Compound & Symmetry & System & Method & Remark & Result \\
\hline
Cu$_2$AgPS$_4$ & #121 & N atom occupying a S lattice site & HSE06 & - & (0/-) charge transition level above the VBM 0.47 eV; (0/-) charge transition level below the CBM 2.06 eV \\
alpha-quartz silicon(IV) oxide & #154 & C atom occupying an O lattice site adjacent to a Zr atom occupying a Si lattice site & r2SCAN & C_O–Zr_Si(+4) has rearranged away from the named sites; C_O–Zr_Si(+4) may not be converged; C_O–Zr_Si(+3) has rearranged away from the named sites; C_O–Zr_Si(+3) may not be converged; the host may rearrange around C_O–Zr_Si(+4); a lower state of C_O–Zr_Si(+4) may be missing & (4+/3+) charge transition level above the VBM -0.56 eV \\